Simulation summary

Compound; Space group; Method; Calculated Eg^dir [eV]
monoclinic Ga2Al2NP3; #8; WC; 0.411
tetragonal Na2CdSnS4; #82; r2SCAN; 2.451